compound  system  functional  remark  result
unsaturated bond on a Si atom bonded to three other Si atoms, close to the interface of HfSiO₄ on Si(001)  0.6 Å into the Si from interface 1, the upper (001) face of Si against HfSiO4, total charge 0, reaction: Si• + H2 → Si-H + H  LC-ωPBE + transition-state theory with a kT/h prefactor  one path at one site in one model; the released atom ends up bonded, not free; the same calculation in HSE06 missed its lab check  log10(kf/s⁻¹) with zero-point energy correction at 125 °C 1.7; log10(kf/s⁻¹) with zero-point energy correction at 400 °C 6.5
regular network O atom close to the interface of amorphous Al₂O₃ on amorphous InGa₃Zn₂O₈  3.0 Å into the amorphous Al2O3 from interface 1, total charge +1, reaction: O-H → H on another O, sought towards the channel's middle  HISS + transition-state theory with a kT/h prefactor  one path at one site in one model; not checked against measurements  log10(kf/s⁻¹) with zero-point energy correction at 125 °C 5.0; log10(kf/s⁻¹) with zero-point energy correction at 400 °C 8.5; log10 of the ZPE-corrected reverse rate constant in s⁻¹ at 125 °C 9.1; log10 of the ZPE-corrected reverse rate constant in s⁻¹ at 400 °C 10.9